1. Ca$_{2}$Rh$_{2}$In$_{7}$Sn [P1, No. 1], close pair: HSE N(E) within ~0.4 eV of E$_{F}$ 0.198 states/eV per atom
2. Zr$_{4}$PtCu [I422, No. 97], (100) surface plane, 13.3 Å film: rev-vdW-DF2 N(E) within ~0.2 eV of E$_{F}$ 1.103 states/eV per atom
3. PdCu5Zn6 [Cmmm], (010) surface, 11.4 Å film: SG4 (remark: doubtful: it includes the strain energy of another functional's geometry) surface energy per unit area 1.61 J/m^2
4. RbSrSb [P4/nmm, No. 129], (100) surface plane, 8.4 Å film: HSE calculated band gap 1.10 eV
5. Ba$_{2}$AuSb [Fm$\bar{3}$m, No. 225], (110) surface plane, 8.6 Å film: HISS calculated band gap 0.81 eV
6. Ti5Pd3 [P4/mmm], (110) surface, 4.1 Å film: SevenNet-0 (machine-learned potential) surface energy per unit area 1.49 J/m^2
7. Co$_{3}$Ni$_{3}$Cu [P6$_{3}$/m, No. 176]: GGA-PBEsol atomic volume 10.5 Å^3/atom
8. Zr$_{3}$Ta$_{2}$C$_{5}$ [C2/m, No. 12], substitutional W on the Ta site (WTa), 1 in 6: r²SCAN+D3(BJ)-ATM+SOC (remark: doubtful: it includes the strain energy of another functional's geometry) substitution energy 1.86 eV